PBE+D3(BJ) run on bismuth bromide (BiBr₃) (P3̄1m, #162), freestanding sheet, number of layers: 1 (remark: doubtful) finished: orientationally averaged effective hole mass (harmonic average) = 2.395 mₑ
PBEsol+SOC run on PtSeTe (P3̄m1, #164) finished: near-Fermi-level density of states (DOS, window half-width ≈ 0.4 eV) = 0.412 states/eV per atom
GGA-PBEsol run on MoW2GeSi5 (Cm) finished: calculated energy band gap = 0.00 eV
DFT-LDA run on platinum lithium silver hydride (PtLiAgH₂) (C2/c, #15) finished: calculated energy band gap = 0.00 eV
MACE-MPA-0 (machine-learned potential) run on CdMg₅Se₄S₂ (Cm, #8) finished: bulk modulus B0 = 47 GPa
GGA-PBEsol run on sodium silver chloride (NaAgCl₂) (P3m1, #156) finished: calculated largest gap near EF = 1.843 eV, calculated HOMO-LUMO gap = 1.843 eV
GGA-PBEsol run on chromium niobium oxide (CrNbO₄) (I4̄m2, #119), (100) surface, 5.8 Å thick film finished: E_vac − EF = 4.44 eV
PBE+D3(BJ) run on WCu₂S₂Se₂ (P2, #3) finished: heat of formation = -0.34 eV atom⁻¹
GGA-PBEsol run on GeSiO₄ (P2₁/c, #14) finished: lattice constant a = 5.119 angstrom, cell length b = 4.318 angstrom, length of lattice vector c = 5.118 angstrom
HSE06@PBE run on lithium indium sulfide (LiInS₂), (112̄0)-oriented slab, approximately 8 Å thick, indexed in the ordered unit cell, with Se on the outermost S sites finished: calculated minimum vertical band gap = 3.331 eV
GGA-PBE run on magnesium zinc oxide (MgZnO₂) (Cmmm, #65), (010) surface, 15.4 Å thick film finished: E_vac − EF = 5.16 eV
GGA-PBEsol run on K2NaAu3Sb2 (R-3m) finished: me* = 0.28 mₑ
MACE-MPA-0 (machine-learned potential) run on NbTaLiNaO₆ (R3, #146) finished: bulk modulus B0 = 74 GPa
MACE-MPA-0 (machine-learned potential) run on W-Mo compound WMo (P2₁/m, #11), (001) surface, 5.2 Å thick film finished: specific surface energy = 3.13 J/m^2
DFT-LDA run on tetragonal LaC₂ (I4/mmm, #139), (001) surface, 16.3 Å thick film finished: near-Fermi-level density of states (DOS, window half-width ≈ 0.2 eV) = 0.332 states/eV per atom
GGA-PBE run on B1 ZrN, (001) surface, 9.2 Å thick film finished: mean nearest-neighbour (NN) spacing = 2.222 angstrom, extent of the slab's atomic coordinates along the surface normal = 6.972 angstrom, shortest interatomic distance = 2.142 angstrom
GGA-PBE run on NaTl-type ZnLi, gallium substitutional on zinc, site fraction 1/16 finished: near-Fermi-level density of states (DOS, window half-width ≈ 0.4 eV) = 0.314 states/eV per atom
PET-OMAD-S+D3(BJ) (machine-learned potential) run on H₄NBr phase IV, (110) surface, 8.4 Å thick film finished: specific surface energy = 0.28 J/m^2
HSEsol run on SnSiO₄ (C222₁, #20) finished: calculated energy band gap = 4.78 eV
PBE+D2 run on zirconium titanium silicide (ZrTi₃Si₄) (Pm, #6), aluminum substitutional on silicon (site 1 of 4), with 12.5% aluminum finished: near-Fermi-level density of states (DOS, window half-width ≈ 0.4 eV) = 0.433 states/eV per atom
optB86b-vdW+U run on niobium titanium oxide (NbTiO₄) (I4̄m2, #119) finished: near-Fermi-level density of states (DOS, window half-width ≈ 0.2 eV) = 0.239 states/eV per atom, near-EF spin polarization = 69.91 %, highest spin magnetic moment among all atomic sites = 0.680 μB
GGA-PBEsol run on molybdenum chromium silicide (MoCrSi₂) (P2₁, #4) finished: near-Fermi-level density of states (DOS, window half-width ≈ 0.2 eV) = 0.891 states/eV per atom
GGA-PBE run on GeCo (Pm-3m), (110) surface, 8.3 Å film finished: specific surface energy = 0.63 J/m^2
GGA-PBE run on NaSr2O6Cl (Fm-3m) finished: average volume per atom = 12.1 Å³/atom